DFT results

clean C54-TiSi2(001), surface Ti atom (bonded to 8 Si, and to Br of the adsorbate; 0.1 Å above the adsorbate-free surface's top heavy atom) beside reacted HBr (split into Br (on Ti) and H (on Si and Ti)), 0.64 nm⁻² coverage by r2SCAN+rVV10 (remark: the thin slab distorts; the surface is metastable, as it has a lower form; other products may be lower) => min. Ti-Si bond distance 2.62 angstrom, length of the longest titanium–silicon bond 2.99 angstrom, surface–adsorbate Ti–Br bond length 2.43 angstrom